{"compound": "adsorbate-free Mo(110) against non-crystalline Si3N4 with 4.3 NH2 and 4.3 NH per square nanometre", "system": "initial uptake of tricarbonyl(cycloheptatriene)molybdenum after the inhibitor 3-hexyne (100 Pa; a full layer wherever it stays), precursor at 10 Pa", "method": "transition-state theory on optB88-vdW//r2SCAN+rVV10 (no better than guessing on published processes)", "remark": "r2SCAN+rVV10 missed its lab check on sticking probabilities; first steps on ideal surfaces, not a film's selectivity; one patch of a glass that a learned potential made; the slab has a lower form; this approach missed its lab check on selectivity; uptake on Mo(110) is rough", "log10 of the Mo(110)/Si3N4 uptake rate ratio at 150 °C": -14.3, "log10 of the Mo(110)/Si3N4 uptake rate ratio at 250 °C": -12.1, "log10 of the Mo(110)/Si3N4 uptake rate ratio at 350 °C": -10.6}